First-principles data

Be$_{2}$TeSe in I-42d by r2SCAN+rVV10 → heat of formation -0.7 eV atom⁻¹
Ba2Ir5B4 in Fmmm by r²SCAN → heat of formation -0.5 eV atom⁻¹
Tl$_{3}$AsO$_{4}$ in P6$_{3}$ by r2SCAN+rVV10 → heat of formation -1.2 eV atom⁻¹
Li2BeSiS4 in I-4 by r2SCAN+rVV10 → heat of formation -1.2 eV atom⁻¹
rocksalt-derived Mg$_{2}$NbN$_{3}$ in C2/m by HSEsol → heat of formation -1.2 eV atom⁻¹
Fe$_{3}$Ni$_{2}$ in P4/mmm by r²SCAN → heat of formation -0.1 eV atom⁻¹
Dy$_{5}$Hg$_{2}$Bi in I4/mcm by r²SCAN → heat of formation -0.6 eV atom⁻¹
Ag2MgGeS4 in I-42m by r²SCAN → heat of formation -0.6 eV atom⁻¹
PbMgF$_{4}$ in Cmc2$_{1}$ by PBE0 → heat of formation -3.0 eV atom⁻¹
BaHfS3 in Pnma by r2SCAN+rVV10 → heat of formation -2.2 eV atom⁻¹
ZrNbO$_{4}$ in C2/m by r2SCANh → heat of formation -3.2 eV atom⁻¹
CuC$_{4}$N$_{2}$H$_{4}$Cl$_{2}$ in C2/m by r2SCAN+rVV10 → heat of formation -0.2 eV atom⁻¹
Zr$_{4}$GaN$_{2}$ in Cmcm by r²SCAN → heat of formation -1.4 eV atom⁻¹
TiVPbC in P-3m1 by GGA-PBEsol → heat of formation -0.5 eV atom⁻¹
HfCl2 in R3m by HSE06+D3 → heat of formation -1.8 eV atom⁻¹
BiAuO$_{2}$ in P2$_{1}$/m by r²SCAN → heat of formation -0.8 eV atom⁻¹